When cubic barium bismuthate [No. 225] is calculated with WC, the mean density of states in a window of roughly ±0.2 eV centred on EF is 0.079 states/eV per atom.

We ran DFT (PBE) on NaAgSc2Te2Se2 [P4/mmm] (+5.4% shear strain between [110] and [001]) and found that its mean density of states in a window of roughly ±0.2 eV centred on EF is 0.266 states/eV per atom, its energy relative to the unstrained structure is 4.261 meV/atom and its shearing stress (τ) is 1.042 GPa.

We ran DFT (PBEsol) on WCo5 [P2/m] (on the lattice of WMo5) and found that its mean density of states in a window of roughly ±0.2 eV centred on EF is 1.911 states/eV per atom, its electron spin polarization in an energy window around EF is -68.30 % and its highest spin magnetic moment among all atomic sites is 2.029 μ_B.

We ran TPSS on ScV2N2Br [No. 187] and found that its mean density of states in a window of roughly ±0.2 eV centred on EF is 0.753 states/eV per atom.